At the transition-state theory on rev-vdW-DF2//r2SCAN+rVV10 level, the reaction RuCp2 → C10H9Ru* + H* (by C-H scission, on the surface's metal atoms; RuCp2 = bis(cyclopentadienyl)ruthenium) at a full inhibitor layer of bis(dimethylamino)dimethylsilane (bound by SiMe2(NMe2)2 → SiC4H12N* + C2H6N*; 1.1 per nm²), less one molecule per cell, on bare (100) face of TiN (1.78 nm² periodic slab, gas held at 10 Pa) (remark: not checked against measurements; an unconfirmed saddle; assumes that the H is carried off; other bonds change too; with estimated vibrations) shows a log10 of the net rate per site in s⁻¹ at 150 °C, ignoring competing reactions of -2.4, a log10 of the net rate per site in s⁻¹ at 250 °C, ignoring competing reactions of -1.9 and a log10 of the net rate per site in s⁻¹ at 350 °C, ignoring competing reactions of -1.5.
According to transition-state theory on rev-vdW-DF2//r2SCAN+rVV10, the reaction OH* + triazole → C2H2N3* + H2O (triazole = 1,2,4-triazole) on amorphous SiO2 with 4.1 OH per nm² (1.45 nm² cell, gas at 10 Pa) (remark: this method missed its lab check on sticking probabilities; one patch of a glass that a learned potential made; the slab has a lower form) has a log10 of the net rate per site in s⁻¹ at 150 °C, ignoring competing reactions of -5.0, a log10 of the net rate per site in s⁻¹ at 250 °C, ignoring competing reactions of -4.1, a log10 of the net rate per site in s⁻¹ at 350 °C, ignoring competing reactions of -3.7 and a log10 of the net rate per site in s⁻¹ at 450 °C, ignoring competing reactions of -3.4.
At the transition-state theory on rev-vdW-DF2//r2SCAN+rVV10 level, the reaction [C6H17N2Si]* + Hf(NEtMe)4 → NEtMe* + [C6H17N2Si]Hf(NEtMe)3* (Hf(NEtMe)4 = tetrakis(ethylmethylamido)hafnium) at a full inhibitor layer of bis(dimethylamino)dimethylsilane (bound by SiMe2(NMe2)2 → SiC6H17N2* + ½ H2; 1.9 per nm²), less one molecule per cell, on bare Ru(0001) (1.57 nm² cell, gas at 10 Pa) (remark: not checked against measurements; from a constrained structure, not a true saddle; the final products' energy is unknown; with estimated vibrations) shows a log10 of the net rate per site in s⁻¹ at 150 °C, ignoring competing reactions of -24.8, a log10 of the net rate per site in s⁻¹ at 250 °C, ignoring competing reactions of -21.4 and a log10 of the net rate per site in s⁻¹ at 350 °C, ignoring competing reactions of -19.0.
According to transition-state theory on optB88-vdW//r2SCAN+rVV10, the reaction O-H* + Hf(MeCp)2Me(OMe) → O-Hf(MeCp)2(OMe)* + CH4 (Hf(MeCp)2Me(OMe) = methoxo(methyl)bis(methylcyclopentadienyl)hafnium) on β-Si3N4(0001) slab carrying 6.0 OH and 6.0 NH surface groups per nm² (1.50 nm² periodic slab, gas held at 10 Pa) (remark: r2SCAN+rVV10 missed its lab check on sticking probabilities; a lower path may exist; the slab has a lower form; with estimated vibrations) has a log10 of the net rate per site in s⁻¹ at 150 °C, ignoring competing reactions of 3.0, a log10 of the net rate per site in s⁻¹ at 250 °C, ignoring competing reactions of 2.1, a log10 of the net rate per site in s⁻¹ at 350 °C, ignoring competing reactions of 1.5 and a log10 of the net rate per site in s⁻¹ at 450 °C, ignoring competing reactions of 1.1.
At the transition-state theory on rev-vdW-DF2//r2SCAN+rVV10 level, the reaction Ru(tmm)(CO)3 → Ru(tmm)(CO)2* + CO (Ru(tmm)(CO)3 = tricarbonyl(trimethylenemethane)ruthenium) at a full inhibitor layer of aniline (bound by aniline + OH* → C6H6N* + H2O; 2.3 per nm²), less one molecule per cell, on hydroxylated (-111) surface of monoclinic ZrO2, with 4.5 bridging OH groups per nm² (1.33 nm² periodic slab, gas held at 10 Pa) (remark: not checked against measurements; an unconfirmed saddle; with estimated vibrations) shows a log10 of the net rate per site in s⁻¹ at 150 °C, ignoring competing reactions of -13.2, a log10 of the net rate per site in s⁻¹ at 250 °C, ignoring competing reactions of -10.7 and a log10 of the net rate per site in s⁻¹ at 350 °C, ignoring competing reactions of -9.0.
According to transition-state theory on ωB97M-V//r2SCAN+rVV10, the reaction [C4H10N]* + Hf(NMe2)4 → NMe2* + [C4H10N]Hf(NMe2)3 (Hf(NMe2)4 = tetrakis(dimethylamido)hafnium) at a full inhibitor layer of butylamine (bound by BuNH2 + OH* → C4H10N* + H2O; 4.2 per nm²), less one molecule per cell, on amorphous HfO2 with 6.7 OH per 100 Å² of surface (1.19 nm² periodic slab, gas held at 10 Pa) (remark: not checked against measurements; from a constrained structure, not a true saddle; in the adsorbed product the ligand only bridges to the surface; one patch of a glass that a learned potential made; the constraint may raise the top; the products lie above the transition state; with estimated vibrations) has a log10 of the net rate per site in s⁻¹ at 150 °C, ignoring competing reactions of -5.4, a log10 of the net rate per site in s⁻¹ at 250 °C, ignoring competing reactions of -5.8 and a log10 of the net rate per site in s⁻¹ at 350 °C, ignoring competing reactions of -6.1.
According to transition-state theory on HSE06-D3(BJ)//r2SCAN+rVV10, the reaction OH* + aniline → NHPh* + H2O on amorphous TiO2 with 4.1 OH per 100 Å² of surface (1.46 nm² periodic slab, gas held at 10 Pa) (remark: r2SCAN+rVV10 missed its lab check on sticking probabilities; one patch of a glass that a learned potential made) has a log10 of the net rate per site in s⁻¹ at 150 °C, ignoring competing reactions of 1.2, a log10 of the net rate per site in s⁻¹ at 250 °C, ignoring competing reactions of 2.5, a log10 of the net rate per site in s⁻¹ at 350 °C, ignoring competing reactions of 2.0 and a log10 of the net rate per site in s⁻¹ at 450 °C, ignoring competing reactions of 1.6.
According to transition-state theory on rev-vdW-DF2//r2SCAN+rVV10, the reaction HfI4 → HfI3* + I* at a full inhibitor layer of trimethoxy(propyl)silane (bound by Si(nPr)(OMe)3 → SiC5H13O2* + CH2O* + ½ H2; 2.0 per nm²) on bare tungsten(110) (1.48 nm² periodic slab, gas held at 10 Pa) (remark: not checked against measurements; from a constrained structure, not a true saddle; the inhibitors move aside, over an unknown barrier; the product can fall back, so it assumes a further step that takes 1 s; with estimated vibrations) has a log10 of the net rate per site in s⁻¹ at 150 °C, ignoring competing reactions of -3.7, a log10 of the net rate per site in s⁻¹ at 250 °C, ignoring competing reactions of -5.7 and a log10 of the net rate per site in s⁻¹ at 350 °C, ignoring competing reactions of -7.1.